compound & symmetry & system & method & VBM depth below vacuum [eV] \\
\hline
Mg$_{2}$ZrO$_{4}$(010) surface & C2/m, #12 & t$_{film}$ = 5.0 Å & optB86b-vdW & 3.97 \\
lanthanum lutetium oxide (LaLuO$_{3}$) & P6$_{3}$/mmc, #194 & (11-20) surface, t$_{film}$ = 3.8 Å & r2SCAN meta-GGA & 5.01 \\
Ag$_{4}$SiSe$_{4}$(010) surface & Cm, #8 & t$_{film}$ = 17.6 Å & HSE06 hybrid DFT & 5.94 \\
Ag$_{2}$HgSiS$_{3}$Te(010) surface & Cm, #8 & t$_{film}$ = 11.9 Å & vdW-DF3-opt1 & 5.86 \\
ordered Hf$_{0.5}$Zr$_{0.5}$S$_{1.5}$Se$_{0.5}$ & C2/m, #12 & two-dimensional (2D) nanosheet, 5-layer & HSEsol & 6.65 \\
Sn2HfF8 & - & sheet & r²SCAN+D3(BJ) & 6.73 \\
BeZnSn$_{2}$As$_{4}$(100) surface & I-42m, #121 & t$_{film}$ = 14.4 Å & vdW-DF2 & 4.62 \\
In2SnTeO8 & Cmmm & (010) surface, 10.5 Å film & HSE06 hybrid DFT & 8.49 \\